[vdW-DF-cx] cubic lead titanium oxide (Pm-3m, No. 221): density = 8.31 g/cm³, energy above the convex hull of competing phases = 12 meV atom⁻¹; vs observed: PbTiO3 (P4mm): density = 7.9 g/cm³ (single crystal)
[r²SCAN] MgSc6S8 (P-1, No. 2): density = 3.25 g/cm³, energy above the convex hull of competing phases = 27 meV atom⁻¹, cohesion energy = 5.39 eV per atom, DOS at E_F = 0.39 per eV per atom
[r2SCAN+rVV10] Mg4TcIn8Sn3As16 (I-4m2, No. 119): density = 5.07 g/cm³, energy above the convex hull of competing phases = 78 meV atom⁻¹, cohesion energy = 3.27 eV per atom
[r2SCAN+rVV10] Y5InTe4 (Immm, No. 71): density = 6.09 g/cm³, energy above the convex hull of competing phases = 30 meV atom⁻¹, cohesion energy = 4.82 eV per atom, DOS at E_F = 0.49 per eV per atom
[r²SCAN] RaSr11V24O72 (Pm): density = 4.34 g/cm³, energy above the convex hull of competing phases = 6 meV atom⁻¹, cohesion energy = 5.94 eV per atom
[r²SCAN] Li2TeS3 (P21/c): density = 3.19 g/cm³, energy above the convex hull of competing phases = -44 meV atom⁻¹, cohesion energy = 3.17 eV per atom
[r2SCAN+rVV10] KInTe2 (I4/mcm, No. 140): density = 4.99 g/cm³, energy above the convex hull of competing phases = -91 meV atom⁻¹, cohesion energy = 3.01 eV per atom
[r2SCAN+rVV10] Cu2ZnSnS4 (Pc): density = 4.66 g/cm³, energy above the convex hull of competing phases = 11 meV atom⁻¹, cohesion energy = 3.78 eV per atom; vs observed: Cu2ZnSnS4 (I-4): density = 4.404 g/cm³ (single crystal)
[r²SCAN] Ca2Pt3O8 (R-3m, No. 166): density = 7.67 g/cm³, energy above the convex hull of competing phases = -19 meV atom⁻¹, cohesion energy = 4.92 eV per atom
[r2SCAN+rVV10] boric oxide-I: density = 2.60 g/cm³, energy above the convex hull of competing phases = -1297 meV atom⁻¹, cohesion energy = 6.81 eV per atom; vs observed: density = 2.56 g/cm³ (B2O3-I (hexagonal)), cohesive energy = 6.4718 eV per atom (hexagonal, 0 K)
[r²SCAN] Li2Cu3Zn (R-3m, No. 166): density = 5.43 g/cm³, energy above the convex hull of competing phases = -13 meV atom⁻¹, cohesion energy = 2.82 eV per atom, DOS at E_F = 0.29 per eV per atom
[r²SCAN] SrCd4Sn2 (Cmmm, No. 65): density = 6.99 g/cm³, energy above the convex hull of competing phases = 35 meV atom⁻¹, cohesion energy = 2.05 eV per atom, DOS at E_F = 0.25 per eV per atom